Task: estimate the hybrid DFT (HSE06) result for AlB5N6(100) surface (C2) (4.0 Å thick).
Answer: ionization potential 7.36 eV